Computed values

Task: estimate the r2SCAN+rVV10 result for YCr2AlO6 in R3.
Answer: formation enthalpy -2.99 eV per atom

Q: What does DFT-r2SCAN give for MgCoPb in P4/nmm?
A: The formation enthalpy is 0.17 eV per atom.